Simulation summary

* low-cristobalite SiO<sub>2</sub> (101) facet terminated by single silanols at 4.9/nm², V atom (in Cl2HOV; bonded to O and 2 Cl, and to 2 O of the surface) of the adsorbed product of the step O-VCl3* + H2O + H2O → O-VCl2(OH)* + HCl + H2O (earlier: VCl4 binds at O-H and loses Cl as HCl), adsorbate coverage of 0.61 per nm²: r2SCAN ΔSCF on r2SCAN+rVV10 geometries (remark: not checked against measurements; the product may have lower forms; less sure, as electrons probably drifted into a level that the hole pulls down; about the mean of a spin-split line; less sure for a transition metal in a compound) V 2p3/2 core-level shift relative to V bonded to O and 3 Cl in gas-phase VOCl<sub>3</sub> -1.66 eV, final-state (screening) contribution to the V 2p3/2 binding-energy shift relative to V bonded to O and 3 Cl in gaseous VOCl<sub>3</sub> -0.84 eV